DFT results

## a-InZnO (In:Zn = 1:2), Zn atom (bonded to 4 O; 3.72 Å from the defect) at interstitial H (charge -1; as H on metal; nearest metals Zn at 1.6 Å, Zn at 1.9 Å, In at 2.2 Å, Zn at 3.0 Å and In at 3.4 Å)
HSE06 on r2SCAN geometries results
remark: such values missed their lab check; a learned potential made the glass; usually not the lowest form at this charge
⁶⁷Zn quadrupolar coupling constant C_Q: 22.3 MHz

## a-GaZnO (Ga:Zn = 1:5), Zn atom (bonded to 4 O; 3.62 Å from the defect) at interstitial H (charge -1; as a hydroxyl; nearest metals Zn at 2.3 Å, Zn at 2.4 Å, Zn at 2.6 Å, Ga at 2.6 Å and Zn at 2.6 Å)
LAK on r2SCAN geometries results
remark: such values missed their lab check; a learned potential made the glass; metals trap two of the electrons, and in HSE06 such forms are almost never as stable as charge +1; includes a lasting rearrangement of the glass
⁶⁷Zn quadrupolar coupling constant C_Q: 23.0 MHz

## a-InZnO (In:Zn = 1:5), Zn atom (bonded to 4 O; 3.73 Å from the defect) at interstitial H (charge -1; as H on metal; nearest metals Zn at 1.6 Å, Zn at 1.8 Å, Zn at 2.2 Å, Zn at 3.3 Å and Zn at 3.3 Å)
HSE06 on r2SCAN geometries results
remark: such values missed their lab check; a learned potential made the glass; usually not the lowest form at this charge; includes a lasting rearrangement of the glass; the sign means little, as η is near 1
⁶⁷Zn quadrupolar coupling constant C_Q: -18.8 MHz

## amorphous indium gallium zinc oxide with an atomic ratio of In:Ga:Zn = 1:1:2, Zn atom (bonded to 4 O; 3.06 Å from the defect) at interstitial H (charge -1; as H on metal; nearest metals Zn at 1.7 Å, In at 2.0 Å, In at 2.8 Å, Zn at 3.1 Å and Ga at 3.4 Å)
DFT-r2SCAN results
remark: such values missed their lab check; a learned potential made the glass; usually not the lowest form at this charge
⁶⁷Zn quadrupolar coupling constant C_Q: 31.1 MHz
quadrupolar asymmetry parameter η_Q: 0.82

## a-GaZnO (Ga:Zn = 1:2), Zn atom (bonded to 4 O at 1.94 to 2.02 Å), defect-free, quenched sample 6
r2SCAN with semicore states results
remark: such values missed their lab check; a learned potential made the glass
⁶⁷Zn quadrupolar coupling constant C_Q: 29.9 MHz

## a-InZnO (In:Zn = 2:1), Zn atom (bonded to 4 O; 3.09 Å from the defect) at an O vacancy holding one H (charge +1; as H on metal; the missing O was bonded to 3 In; nearest metals In at 2.1 Å, In at 2.2 Å, In at 2.5 Å, Zn at 3.1 Å and Zn at 3.1 Å)
HSE06 on r2SCAN geometries results
remark: such values missed their lab check; a learned potential made the glass
⁶⁷Zn quadrupolar coupling constant C_Q: 26.3 MHz

## amorphous indium gallium zinc oxide with an atomic ratio of In:Ga:Zn = 2:1:2, Zn atom (bonded to 5 O; to 4 O without the defect; 3.53 Å from the defect) at an O vacancy (charge +2; the missing O was bonded to 1 In, 1 Ga and 1 Zn; nearest metals Ga at 1.9 Å, Zn at 2.0 Å, In at 2.6 Å, Ga at 3.3 Å and Ga at 3.3 Å)
DFT-r2SCAN results
remark: such values missed their lab check; a learned potential made the glass; includes a lasting rearrangement of the glass
⁶⁷Zn quadrupolar coupling constant C_Q: -10.1 MHz
quadrupolar asymmetry parameter η_Q: 0.52

## amorphous In-Ga-Zn oxide (In:Ga:Zn = 2:1:3), Zn atom (bonded to 4 O; 2.52 Å from the defect) at an O vacancy holding one H (charge +1; as H on metal; the missing O was bonded to 2 In and 2 Zn; nearest metals Zn at 2.0 Å, In at 2.1 Å, In at 2.4 Å, Zn at 2.5 Å and Zn at 3.5 Å)
HSE06 on r2SCAN geometries results
remark: such values missed their lab check; a learned potential made the glass
⁶⁷Zn quadrupolar coupling constant C_Q: 28.0 MHz

## amorphous indium gallium zinc oxide with an atomic ratio of In:Ga:Zn = 1:1:4, Zn atom (bonded to 4 O; 2.60 Å from the defect) at interstitial H (charge -1; as a hydroxyl; nearest metals Ga at 2.5 Å, Zn at 2.6 Å, Zn at 2.6 Å, Zn at 2.9 Å and Ga at 2.9 Å)
LAK on r2SCAN geometries results
remark: such values missed their lab check; a learned potential made the glass; it may ionize in a larger cell; metals trap two of the electrons, and in HSE06 such forms are almost never as stable as charge +1
⁶⁷Zn quadrupolar coupling constant C_Q: 27.2 MHz

## amorphous Ga-Zn oxide (Ga:Zn = 1:1), Zn atom (bonded to 4 O at 1.89 to 2.07 Å), defect-free, quenched sample 7
r2SCAN with semicore states results
remark: such values missed their lab check; a learned potential made the glass
⁶⁷Zn quadrupolar coupling constant C_Q: 24.2 MHz

## amorphous In-Zn oxide (In:Zn = 1:1), Zn atom (bonded to 4 O at 1.94 to 2.10 Å), defect-free, quenched sample 5
r2SCAN with semicore states results
remark: such values missed their lab check; a learned potential made the glass
⁶⁷Zn quadrupolar coupling constant C_Q: 20.1 MHz

## amorphous indium gallium zinc oxide with an atomic ratio of In:Ga:Zn = 1:3:6, Zn atom (bonded to 4 O; 3.37 Å from the defect) at an O vacancy holding one H (charge +1; as H on metal; the missing O was bonded to 1 Ga and 2 Zn; nearest metals Zn at 1.8 Å, Ga at 1.8 Å, Ga at 2.8 Å, Zn at 2.9 Å and Zn at 3.4 Å)
DFT-r2SCAN results
remark: such values missed their lab check; a learned potential made the glass; the sign means little, as η is near 1
⁶⁷Zn quadrupolar coupling constant C_Q: 15.1 MHz
quadrupolar asymmetry parameter η_Q: 1

## amorphous In-Ga-Zn oxide (In:Ga:Zn = 3:2:1), Zn atom (bonded to 4 O; 3.20 Å from the defect) at interstitial H (charge -1; as H on metal; nearest metals In at 1.8 Å, In at 1.9 Å, In at 2.7 Å, In at 3.0 Å and Zn at 3.2 Å)
LAK on r2SCAN geometries results
remark: such values missed their lab check; a learned potential made the glass; usually not the lowest form at this charge; the sign means little, as η is near 1
⁶⁷Zn quadrupolar coupling constant C_Q: 13.1 MHz

## a-InZnO (In:Zn = 1:3), Zn atom (bonded to 3 O; to 4 O without the defect; 2.50 Å from the defect) at an O vacancy holding one H (charge +1; as H on metal; the missing O was bonded to 1 In and 3 Zn; nearest metals Zn at 1.8 Å, Zn at 2.0 Å, In at 2.4 Å, Zn at 2.5 Å and Zn at 3.0 Å)
HSE06 on r2SCAN geometries results
remark: such values missed their lab check; a learned potential made the glass
⁶⁷Zn quadrupolar coupling constant C_Q: 45.4 MHz

## a-GaZnO (Ga:Zn = 2:1), Zn atom (bonded to 3 O; to 4 O without the defect; 2.58 Å from the defect) at an O vacancy (charge 0; the missing O was bonded to 2 Ga and 1 Zn; nearest metals Ga at 1.5 Å, Ga at 1.7 Å, Zn at 2.6 Å, Zn at 3.2 Å and Ga at 3.6 Å)
DFT-r2SCAN results
remark: such values missed their lab check; a learned potential made the glass
⁶⁷Zn quadrupolar coupling constant C_Q: 55.6 MHz
quadrupolar asymmetry parameter η_Q: 0.18

## amorphous InGaZnO4, Zn atom (bonded to 4 O and 1 H; to 4 O without the defect; 1.90 Å from the defect) at an O vacancy with one H 2.7 Å away (charge -1; as H on metal; the missing O was bonded to 1 In and 3 Zn; the metals nearest to the vacant site are In at 1.4 Å, Zn at 2.2 Å, Zn at 2.4 Å, Zn at 3.0 Å and In at 3.2 Å)
HSE06 on r2SCAN geometries results
remark: such values missed their lab check; a learned potential made the glass; metals trap two of the electrons, and in HSE06 such forms are almost never as stable as charge +1; includes a lasting rearrangement of the glass
⁶⁷Zn quadrupolar coupling constant C_Q: -12.4 MHz